1. orthorhombic K3Lu7Na2O13 (space group Pmn21): r2SCANh net magnetization 0.00 μB/atom